first-order saddle point of the gas-phase ligand-exchange reaction MoBr4 + SiH3N(CH3)2 -> Mo(N(CH3)2)Br3 + SiH3Br, on the triplet surface
functional: ωB97X-D3(BJ)
breaking molybdenum–bromine bond distance: 2.68 Å
MBO of the breaking Mo–Br bond: 0.51
breaking silicon–nitrogen bond distance: 2.30 Å
MBO of the breaking Si–N bond: 0.32
interatomic distance R(Mo-N) of the incipient bond: 1.99 Å
Mayer bond order of the incipient Mo···N bond: 0.81

gas-phase dissociation As(SMe)3 → As(SMe)2 + SMe
functional: r²SCAN-D4//ωB97X-D3(BJ)
remark: not checked against measurements
bond dissociation energy at 0 K: 2.34 eV

initially bare amorphous HfO2, with O replaced by 2 F at 2.5 per nm², recoil ejection of HfF from the surface, outward-normal kick to the whole HfF group incl. shared ligands, 3 Hf-O, 3 Hf-F and 1 F-Hf bonds to the surface, Hf 2.83 Å below the highest atom, 1.19 nm² cell, 0 K
functional: PBEsol on r²SCAN geometries
remark: not checked against measurements; a learned potential made the glass
neutral HfF removal energy at frozen geometry: 20.92 eV

W substituting for Si at the (211) twin boundary in C11b WSi2, Si-site substitution 2.0 Å off the boundary plane, one antisite per 0.85 nm² of boundary
functional: DFT (r2SCAN)
remark: not checked against measurements
segregation energy E_seg (zero: solute substituting in bulk WSi2, negative: bound): -1.44 eV